HISS gives the Co_Cu defect in intermetallic Ni2CuIn2 [No. 164] (1 out of 6) (remark: doubtful) a cell spin magnetic moment of 2.382 μB. rVV10 gives a neutral Ga vacancy (site 2 of 3) in In5Ga3Se4S4 [P3m1] (48-atom cell) (remark: doubtful: the moment doesn't fit the electron count, so bands are partly filled on this k-mesh) a cell spin magnetic moment of 0.625 μB and a maximum site-projected spin moment of 0.053 μB. PBEsol+SOC gives the S_F defect in cesium sodium aluminum fluoride Cs2NaAlF6 [No. 225] (1 out of 24) a cell spin magnetic moment of 0.999 μB, a maximum site-projected spin moment of 0.500 μB and a highest atom-resolved orbital moment m_L in absolute value of 0.100 μB. LDA+U gives the Sb_S defect in CuLi2AsS4 [No. 121] (1 out of 20) a cell spin magnetic moment of 1 μB and a maximum site-projected spin moment of 0.549 μB. optB88-vdW gives the V_Ta⁰ defect in 6H hexagonal perovskite Ta2SrBa3O9 (simulation box of 30 atoms) (remark: doubtful: the cell, or its vacuum, may be too small for this result) a cell spin magnetic moment of 1 μB and a maximum site-projected spin moment of 0.302 μB. HSE06 gives the Nb_Mo defect (site 1 of 3) in Mo2STe3 [No. 187] (1 out of 12) (remark: doubtful) a cell spin magnetic moment of 0.500 μB and a maximum site-projected spin moment of 0.075 μB. PBEsol predicts that the Ba_i⁰ defect in potassium barium antimonide KBaSb [No. 157] (simulation box of 27 atoms) (remark: doubtful: the moment doesn't fit the electron count, so bands are partly filled on this k-mesh) has a cell spin magnetic moment of 1.049 μB and a maximum site-projected spin moment of 0.169 μB. HISS gives a neutral Zr vacancy (next to 12 Mn and 4 Zr) in Zr3Mn8Ga [P3m1] (36-atom cell) (remark: doubtful) a cell spin magnetic moment of 73.92 μB.